{"formula": "β-phase Si3N4 (0001) facet with areal densities [Si-H] = 6.0 nm⁻² and [NH] = 6.0 nm⁻²", "case": "(dimethylamino)trimethylsilane adsorbed, 1.50 nm² cell, gas at 10 Pa", "xc": "transition-state theory on r²SCAN+rVV10", "remark": "not checked against measurements", "log10 of the equilibrium fractional coverage by the intact molecule at 250 °C, ignoring reactions": -8.9}
{"formula": "methylated amorphous SiO2 (a model of SiOCH), with 2.8 Si-CH3 and 1.4 OH per nm²", "case": "reaction O-[C3H9Si]* + RuCpEt(CO)2 → O-Ru(C5H5)(CO)2* + [C3H9Si]Et (RuCpEt(CO)2 = dicarbonyl(cyclopentadienyl)(ethyl)ruthenium) at a full inhibitor layer of (dimethylamino)trimethylsilane (bound by SiMe3(NMe2) + H* → SiC3H9* + C2H7N; 0.7 per nm²), 1.45 nm² cell", "xc": "optB88-vdW//r²SCAN+rVV10", "remark": "not checked against measurements; a higher saddle may lie on the way; a spectator ligand has slipped on or left its metal; one patch of a glass that a learned potential made; the slab may have a lower form", "apparent barrier (transition state vs. separated reactants) [eV]": 2.80, "transition-state energy relative to the adsorbed state [eV]": 3.64}
{"formula": "ZnO (space group P63mc) with 1.39% Si occupancy of the Zn sites (5.9×10²⁰ Si atoms per cm³)", "case": "periodic array of neutral dopants, at the undoped r2SCAN lattice, no spin-orbit coupling", "xc": "LAK on r²SCAN geometries", "remark": "the same calculation in HSE06 missed its lab check", "calculated band-gap change ΔEg for jellium electron doping of the pure host to the same carrier concentration [eV]": -0.009, "optical band gap widening (undoped host, same electron concentration, jellium background) [eV]": 1.314, "m*_opt (undoped host + jellium, same electron concentration) [m₀]": 0.469, "unscreened plasma frequency of the undoped host with the same number of electrons in a jellium background [eV]": 1.86}
{"formula": "P_Al at the NiAl(110)//Ru(0001) CSL interface", "case": "one solute atom per 0.93 nm², matched at 8:15 surface cells, rotated by 30°, Ru strained by -0.2% and -2.2%", "xc": "RPBE", "remark": "not checked against measurements; an idealized interface, with no sites tried inside the Ru", "segregation energy at the most stable site, relative to a substitutional site in bulk NiAl (negative = favorable segregation) [eV]": -0.59}
{"formula": "CrB-type nickel monoboride", "case": "(111) top surface, current along [1-10], single crystal with fully diffuse surfaces", "xc": "r²SCAN + a Boltzmann size-effect model", "remark": "not checked against measurements; its bulk resistivity comes from a calculation that missed its lab check", "thin-film resistivity at 295 K and 5 nm thickness [uOhm cm]": 21.7, "thin-film resistivity at 295 K and 10 nm thickness [uOhm cm]": 15.9, "thin-film resistivity at 295 K and 20 nm thickness [uOhm cm]": 12.8}
{"formula": "Ta(N(CH3)2)(NH3) adsorbed on N-terminated ε-TaN(10-11)", "xc": "rev-vdW-DF2", "shortest Ta–N bond length between adsorbate and surface [Å]": 2.07, "shortest adsorbate-surface Ta-Ta bond length [Å]": 2.87, "longest Ta–N bond in the adsorbed species [Å]": 2.30, "carbon–nitrogen bond length in the adsorbate [Å]": 1.46}
{"formula": "C", "sg": "Fd-3m", "case": "interstitial Ni, neutral, 1e20 defects/cm³", "xc": "HSE06 (partly with r²SCAN force constants) + T-matrix and Boltzmann transport", "remark": "the same calculation in r2SCAN missed its lab check; from a small supercell, whose images affect the defect strongly; rough, as an atom is too loosely held to be harmonic", "lattice thermal conductivity reduction at 300 K [%]": 84, "additional thermal resistivity at 300 K [m K/kW]": 2.0}
{"formula": "LuB4", "sg": "P4/mbm", "xc": "r2SCAN meta-GGA", "a-axis lattice constant [Å]": 7.015, "cell length c [Å]": 3.962, "measured": "a = 6.98 Å (tetragonal)"}
{"formula": "InGaZnO4 (amorphous, low density, 5.53 g/cm³)", "case": "Zn atom (bonded to 4 O; 3.09 Å from the defect) at interstitial H (charge -1; as H on metal; nearest metals Zn at 1.6 Å, Zn at 1.7 Å, Zn at 2.9 Å, Zn at 3.1 Å and In at 3.3 Å)", "xc": "r2SCAN meta-GGA", "remark": "such values missed their lab check; a learned potential made the glass; usually not the lowest form at this charge", "C_Q(⁶⁷Zn) [MHz]": 22.1, "quadrupolar asymmetry": 0.77}
{"formula": "aluminium oxide (Al2O3)", "sg": "R-3c", "case": "corundum-type structure, in shear on (0001) along [2-1-10], other stresses relaxed", "xc": "r2SCAN meta-GGA", "remark": "this method missed its lab check", "ideal shear strength (ISS) taken as the first peak in true stress [GPa]": 19.2, "ratio of ideal shear strength to shear modulus": 0.128}
{"formula": "gas-phase reaction Nb(CH3)3Cl2 → Nb(CH3)2Cl2 + CH3", "xc": "optB88-vdW//PBE0-D3(BJ)", "remark": "not checked against measurements", "ΔH_298K of reaction [kJ mol⁻¹]": 209.9}
{"formula": "Pt in place of one Ta atom 3.3 Å below the Si-terminated TaSi2(10-12) surface", "xc": "rev-vdW-DF2", "h_Pt above the clean-surface top atomic plane [Å]": -3.51, "off-site displacement of Pt [Å]": 0.22, "Pt–Si NN distance [Å]": 2.49, "QTAIM charge of Pt [e]": -1.16, "maximum host-atom displacement [Å]": 0.29}
{"formula": "Br2 + GaCl2(AsH2)(H2O) reaction yielding AsH2Br + GaBrCl2(H2O) in water", "case": "undissociated molecules at 1 mol/L in pure water, no explicit solvent", "xc": "LC-ωPBE-D3(BJ)/SMD//B3LYP-D4", "remark": "checked against only a few measurements", "ΔrG(25 °C) [kJ mol⁻¹]": -206.9}
{"formula": "Co(CH3C(O)CHC(CH2)O)(acac)2 adsorbed on Al/Co-terminated CoAl(110)", "case": "acac: acetylacetonate", "xc": "rev-vdW-DF2", "remark": "close to its periodic image, so may depend on the cell's size", "net Bader charge of the adsorbate [e]": -4.01, "adsorbate-induced work function change, one adsorbate per 1.6 nm² [eV]": -1.31, "ω_max of the adsorbate (harmonic) [1/cm]": 3090}
{"formula": "hydroxylated monoclinic HfO2(-111), with 2.3 terminal OH and 2.3 bridging OH per nm²", "case": "reaction O-Hf(C5H5)(NMe2)2* + H2O → O-Hf(C5H5)(NMe2)(OH)* + HNMe2 (co-reactant's ligand exchange; following O-H* + HfCp(NMe2)3 → O-Hf(C5H5)(NMe2)2* + HNMe2; the grafted Hf is bonded to two O of the surface), 1.31 nm² cell", "xc": "r²SCAN+rVV10", "remark": "this method missed its lab check on barriers; a higher saddle may lie on the way; the barrier may be largely the molecule's release from another site", "forward reaction barrier from the adsorbed state [eV]": 2.09, "apparent activation energy (TS relative to the separated reactants) [eV]": 0.73, "backward barrier from the adsorbed products [eV]": 0.86}
{"formula": "SiO2/Si(110) stack (structure 2)", "case": "Si atom (bonded to 3 Si at 2.36 to 2.42 Å; 0.0 Å from the defect's centre; 0.9 Å into the Si from the interface) at a Si dangling bond (backed by three Si, a centre of the Pb family) (charge -1; 0.9 Å into the Si from the interface) in a stack", "xc": "PBEsol ΔSCF on HSE06 geometries", "remark": "atoms' shifts narrowly missed their lab check; one small model of the interface; the frozen core made Si's shifts 12% too large in test molecules", "Si 2p XPS chemical shift from the mean binding energy inside the defect-free silicon [eV]": -1.30, "ΔE_init(Si 2p) relative to the mean binding energy inside the defect-free Si [eV]": -1.28, "final-state contribution to the Si 2p core-level shift relative to the mean line inside defect-free Si [eV]": -0.02}
{"formula": "wurtzite GaN containing 16.7 at.% lutetium relative to total cations", "case": "(0001) film at +2% biaxial strain, one quasi-random Ga40Lu8N48 cell", "xc": "DFT-LDA", "remark": "not checked against measurements", "kt2 (electromechanical coupling) [%]": 9.6}
{"formula": "gaseous GaFBr2", "case": "name: dibromofluorogallium", "xc": "ωB97M-V//ωB97X-D3(BJ)", "vertical ionisation energy (VIE) [eV]": 11.29}
{"formula": "SiH4 adsorbed on Mo(110) already carrying 8.0 O adatoms per square nanometre", "case": "1.12 nm² cell", "xc": "RPBE//rev-vdW-DF2", "remark": "the same calculation in rev-vdW-DF2 missed its lab check on clean surfaces; the layer rearranges into a higher form than its reference, and a lower one may exist; an adsorbed state may be short-lived; it may split as it lands", "ΔE_ads (negative for stable adsorption) [eV]": -1.22, "coverage-induced change in adsorption energy from the clean surface (positive if weaker) [eV]": 0.61}
{"formula": "bilayer of α-In2Se3 (fourfold side down) in AbBcA CbBaC stacking", "case": "sites lettered from the bottom, anions in capitals", "xc": "HSE06 on r²SCAN+rVV10 geometries", "remark": "not checked against measurements; a layer's own planes slip at some shifts, so it may keep its form only by symmetry", "valence band edge position EV relative to E_vac above the slab (at 0.30 of the path from Γ to M) [eV]": -6.958, "layer-projected weight of the valence band maximum (VBM) on layer 1 from the bottom [%]": 0.00, "layer-projected weight of the valence band maximum (VBM) on layer 2 from the bottom [%]": 100, "CBM energy at the Γ point referenced to the top-surface vacuum level [eV]": -6.757, "share of the CBM partial charge density in layer 1 from the bottom [%]": 94, "share of the CBM partial charge density in layer 2 from the bottom [%]": 6}
{"formula": "an isolated pair of neutral Nb and Au atoms", "case": "lowest electronic state found, head-on collision, by centre-of-mass energy", "xc": "scalar-relativistic Hartree-Fock", "remark": "not checked against measurements", "closest-approach distance at 1 eV [Å]": 2.180, "closest-approach distance at 3 eV [Å]": 2.020, "closest-approach distance at 10 eV [Å]": 1.764, "closest-approach distance at 30 eV [Å]": 1.491, "closest-approach distance at 100 eV [Å]": 1.207, "closest-approach distance at 300 eV [Å]": 0.969}
{"formula": "reaction cyclo[CCHCHCHCH]* → CHCHCHCHC* on Ni/Si-terminated NiSi(010) (axes b < a < c)", "xc": "optB88-vdW//rev-vdW-DF2", "remark": "not checked against measurements; the surface itself rearranges", "ΔrE for separately adsorbed species [eV]": -0.38}
{"formula": "metallic rhodium (Rh)", "sg": "Fm-3m", "case": "under a constant hydrostatic pressure of 8 GPa, in tension along [100], other stresses relaxed, stress and strain counted from the hydrostatic state", "xc": "r2SCAN meta-GGA", "remark": "run without spin, though a magnetic state lies lower at the highest stress", "ΔV/V0 at 1% tensile strain [%]": 0.4, "ΔV/V0 at 2.5% tensile strain [%]": 1.0, "ΔV/V0 at 5% tensile strain [%]": 2.1, "ΔV/V0 at 7.5% tensile strain [%]": 3.2, "ΔV/V0 at 10% tensile strain [%]": 4.4}
{"formula": "I41/amd TiO2 (anatase) as a freestanding (101) slab 6 cation layers thick", "case": "bare", "xc": "r²SCAN+rVV10", "remark": "not checked against measurements", "mean QTAIM charge of the cations in cation plane 1 from the surface (top and bottom averaged) [e]": 2.30, "mean QTAIM charge of the cations in cation plane 2 from the surface (top and bottom averaged) [e]": 2.35, "mean QTAIM charge of the cations in cation plane 3 from the surface (top and bottom averaged) [e]": 2.36}
{"formula": "wurtzite ZnO with Sr on 16.7% of the cation sites", "case": "stress-free, one quasi-random Zn40Sr8O48 cell", "xc": "DFT-LDA", "remark": "not checked against measurements", "kt2 (electromechanical coupling) [%]": 10.2}
{"formula": "β-ZrF4(-111)", "case": "reaction Zr* + 4 F* + HNMe2(g) → Zr vacancy + ZrF3(NMe2)(g) + HF(g) at a top Zr atom (originally bonded to 6 F), 1.80 nm² cell", "xc": "rev-vdW-DF2//r²SCAN+rVV10", "remark": "r2SCAN+rVV10 missed its lab check on which materials etch", "overall ΔE per removed atom [eV]": 3.11}
{"formula": "the aqueous cleavage of the Si-N bond of Si(NHSiH3)2F-NHSiH3 (a cluster model of silicon nitride) by water (helped by ethylenediamine)", "case": "3 further explicit waters, etchant at 1 mol/L, associative path", "xc": "ωB97M-V/C-PCM//B3LYP-D4", "remark": "this method missed its lab check", "free energy of the pre-reaction complex with respect to the isolated reactants at 25 °C [kJ mol⁻¹]": 26.4, "ΔG of TS1 for Si-O bond formation at 25 °C with respect to the separate reactants [kJ mol⁻¹]": 48.0, "Gibbs free energy of the first intermediate (adduct) relative to the separated reactants at 25 °C [kJ mol⁻¹]": 30.5, "G_rel of intermediate 2 (adduct, 25 °C, reference: reactants at infinite separation) [kJ mol⁻¹]": 9.6, "TS3 free energy referenced to the free reactants (H transfer, 25 °C) [kJ mol⁻¹]": 39.4, "Gibbs free energy change for forming the third intermediate (adduct) from the isolated reactants at 25 °C [kJ mol⁻¹]": 14.7}
{"formula": "IrAl", "sg": "Pm-3m", "case": "free-standing (110) nanofilm (thickness 0.64 nm), 3 atomic layers, with 7.9 H atoms/nm² adsorbed in an ordered layer on the top face, 300 K, current along [001]", "xc": "PBEsol on rescaled r²SCAN geometries", "remark": "not checked against measurements", "ballistic-limit G/W (chemical potential shift Δμ = -0.2 eV) [G₀/nm]": 7.80, "ballistic-limit G/W (chemical potential shift Δμ = -0.1 eV) [G₀/nm]": 7.97, "ballistic-limit G/W (chemical potential shift Δμ = +0.1 eV) [G₀/nm]": 6.59, "ballistic-limit G/W (chemical potential shift Δμ = +0.2 eV) [G₀/nm]": 6.12}
{"formula": "monoclinic gallia", "case": "nitrogen interstitial, charge +1, spin 1, about Cs symmetry, nucleus: Ga with 4 O at 1.83 to 1.86 Å, 3.08 Å from the atom with the most spin", "xc": "r²SCAN on HSE06 geometries", "remark": "the sign means little, as η is near 1", "nuclear quadrupole coupling constant (NQCC) of gallium-69 [MHz]": -15.7}
{"formula": "amorphous In-Zn-O with In:Zn = 1:1", "case": "Zn atom (neighbours O at 1.89, 1.90, 1.98 and 2.37 Å; nearest metal Zn at 2.81 Å; 2.37 Å from the defect) at interstitial H (charge +1; as a hydroxyl; nearest metals Zn at 2.4 Å, Zn at 2.6 Å, In at 2.6 Å, In at 2.8 Å and In at 3.0 Å)", "xc": "r²SCAN ΔSCF", "remark": "not checked against measurements; a learned potential made the glass; without the cell's charged background, about 0.2 eV higher per unit of positive charge", "Zn 2p core-level shift (CLS) from the mean Zn binding energy in the pristine film [eV]": 0.54}
{"formula": "hydrogenated amorphous silicon carbon nitride (SiCN:H) with 39 at.% H (model composition Si36N22C28H54)", "case": "reaction Si-N + H2 → Si-H + H-N of one molecule with one Si-N bond, lowest found in a search over such bonds", "xc": "PBE0-D3(BJ) on r²SCAN+rVV10 geometries", "remark": "the same calculation in r2SCAN+rVV10 missed its lab check on reaction energies; the glass is a bond-switching model", "energy of reaction from the separated gas molecule and glass, negative when energetically favored [eV]": -0.90}
{"formula": "amorphous In-Ga-Zn-O (In:Ga:Zn = 1:3:6)", "case": "H atom (neighbours Ga at 1.59 Å (which has 3 O); nearest O at 2.70 and 2.84 Å) at an O vacancy holding two H (charge +2; as one H on metal and a hydroxyl; the missing O was bonded to 1 Ga and 3 Zn; nearest metals Ga at 1.8 Å, Zn at 2.1 Å, Zn at 2.3 Å, Zn at 2.8 Å and Zn at 3.3 Å)", "xc": "HSE06 on r²SCAN geometries", "remark": "such values missed their lab check, which had only other elements; a learned potential made the glass; the structure isn't a minimum in HSE06", "C_Q(²H) [MHz]": 0.067, "quadrupolar asymmetry": 0.03}